First-principles data

WFeNi14 (P4/mmm) | r2SCAN+SOC | magnetic anisotropy constant -0.27 MJ/m³ | magnetic anisotropy energy -0.022 meV per magnetic atom
SnP2Se3S3 (R3) | r2SCAN+rVV10 | rms displacement at 298 K (Sn, c) 0.130 Å | rms displacement at 298 K (Sn, perpendicular to c) 0.096 Å | rms displacement at 298 K (P, c) 0.116 Å | rms displacement at 298 K (P, perpendicular to c) 0.092 Å | rms displacement at 298 K (Se, c) 0.141 Å | rms displacement at 298 K (Se, perpendicular to c) 0.111 Å
Mg5AuIn2 (Pbam) | r²SCAN | field gradient Vzz (Au) 8.28 ×10²¹ V/m² | field gradient's asymmetry (Au) 0.56 | quadrupole coupling size (Au) 109 MHz | highest NQR line (Au) 57.5 MHz
Na2MgMn2O6 (R-3) | r2SCAN+SOC | orbital moments (spins along c, Mn) -0.014 μB | orbital moments (spins along c, O) 0.002 μB | orbital moments (spins along a, Mn) -0.012 μB | orbital moments (spins along a, O) 0.002 μB
Bi2OS2 (P4/nmm), native O interstitial (O_i), in the growth that favours it most | r2SCAN+rVV10 with HSE06 band edges | formation energy with Fermi level at valence band top (charge +4) 0.18 eV | formation energy with Fermi level at valence band top (charge +3) 0.82 eV
Cd (10-10)/monolayer Bi2Se3 contact | r2SCAN+rVV10 with HSE06 band edges (remark: this method failed a lab check: a barrier's change between two contacts, against spectra) | electron barrier -0.943 eV
tetragonal BaZrN2 (001) covered by monoclinic BiSe2 (100) | r2SCAN+rVV10 | work of separation 0.83 J/m²
tetragonal CsAuBr3 perovskite (I4/mmm), on the r2SCAN+rVV10 structure | G0W0 from r2SCAN | calculated least direct gap 0.95 eV; vs experiment: optical gap = 1.6 eV (distorted perovskite, optical reflectivity)
a-Ga0.09Se0.82S0.09 | r²SCAN | static dielectric constant 9.127
rutile SnO2 (P42/mnm), interstitial Al, in the growth that favours it most | r2SCAN with HSE06 band edges (remark: further charges may be stable) | formation energy with Fermi level at valence band top (charge +1) 0.11 eV
MnPd4Al5 (P4/mmm) | r2SCAN+SOC | magnetic anisotropy constant -0.053 MJ/m³ | magnetic anisotropy energy -0.047 meV per magnetic atom
a-In–Ga–Zn–O (14.3 at.% In, 14.3 at.% Ga, 14.3 at.% Zn and 57.1 at.% O), P substitutional on Ga (PGa), mean over sites, Fermi level at the valence band's top, against black P and α-Ga | r²SCAN (remark: the same calculation in HSE06 failed its lab check; a learned potential made the glass; only 3 of 6 sites gave a value) | formation energy (charge 0) 0.00 eV
Ba6IrPt2Au (R3) | r²SCAN | quadrupole coupling size (Au) 106 MHz | highest NQR line (Au) 53.2 MHz
LaNi4Ag (F-43m) | r²SCAN | spin wave stiffness 655 meV Å² | exchange stiffness 4.4 pJ/m
Ti2TaFe3 (P4/mmm) | r2SCAN+SOC | orbital moments (spins along a, Ti) -0.018 μB
KMg4Mn6O15 (Im-3m) | r²SCAN | Curie temperature 349 K | mean field temperature 603 K | Curie Weiss temperature 603 K